r2SCAN+rVV10 run on CrCu2S4 (space group I-42m, no. 121) finished: elastic constant (C11) = 122 GPa, elastic constant (C12) = 19.9 GPa, elastic constant (C13) = 14.0 GPa, elastic constant (C33) = 33.1 GPa, elastic constant (C44) = 13.1 GPa, elastic constant (C66) = 24.2 GPa
r²SCAN run on PdKF6 (space group R-3m, no. 166) finished: nearest neighbours (Pd–F) = 1.88 Å, nearest neighbours (K–F) = 2.79 Å